{"formula": "Sc2ON", "sg": "No. 166", "xc": "r2SCAN", "bulk modulus [GPa]": 199}
{"formula": "Rb(NH3)2I", "sg": "No. 15", "xc": "r²SCAN+rVV10", "mean Bader basin volume (Rb) [Å³]": 26.6, "mean Bader basin volume (N) [Å³]": 19.2, "mean Bader basin volume (H) [Å³]": 4.5, "mean Bader basin volume (I) [Å³]": 57.6}
{"formula": "VPd4Ag", "sg": "No. 47", "xc": "r2SCAN", "volume [Å³ per atom]": 15}
{"formula": "Rb2MoI2Cl4", "sg": "I4/mmm", "xc": "r²SCAN+U+rVV10", "calculated least direct gap [eV]": 0.96, "calculated band gap with spin-orbit coupling [eV]": 0.74}
{"formula": "ordered Ga0.6Al0.4", "sg": "No. 43", "xc": "r2SCAN", "width of hyperbolic range [eV]": 0.00, "mean interband ε2 from 800 to 2500 nm": 109}
{"formula": "LaSbO3", "sg": "No. 11", "xc": "r²SCAN+rVV10", "hole mass (along a) [m_e]": 0.59, "hole mass (along b) [m_e]": 0.82, "hole mass (normal to the ab plane) [m_e]": 21}
{"formula": "NbMoRhPt", "sg": "No. 47", "xc": "r2SCAN", "absorption of a small sphere in water (400 to 700 nm) [μm²/μm³]": 8.5, "absorption of a small sphere in water (700 to 1350 nm) [μm²/μm³]": 3.8}
{"formula": "Rb2CeScS4", "sg": "No. 10", "xc": "r²SCAN+rVV10", "magnetic moment [μB per atom]": 0.1}
{"formula": "FrTlCuF6", "sg": "No. 74", "xc": "r2SCAN", "energy above hull [meV/atom]": 0.0, "density [g/cm³]": 6.23, "formation energy with spin-orbit coupling [eV/atom]": -2.183}
{"formula": "FePd12Sb3", "sg": "No. 123", "xc": "r²SCAN+SOC", "magnetic anisotropy constant [MJ/m³]": -0.36, "magnetic anisotropy energy [meV per magnetic atom]": -0.57, "spin magnetisation [T]": 0.19}
{"formula": "Zr3Ir2PtAl3", "sg": "No. 189", "xc": "r2SCAN", "resistivity times mean free path along worst axis [×10⁻¹⁶ Ω m²]": 49.9}
{"formula": "anti-Th3P4-type Pr4Bi3", "xc": "r²SCAN+rVV10", "electrons per atom (filled shells, Pr 5d)": 2.2, "band centre from the Fermi level (filled shells, Pr 5d) [eV]": -2.05, "electrons per atom (filled shells, Bi 6s)": 1.6, "band centre from the Fermi level (filled shells, Bi 6s) [eV]": -11.08, "electrons per atom (filled shells, Bi 6p)": 3.7, "band centre from the Fermi level (filled shells, Bi 6p) [eV]": -2.63}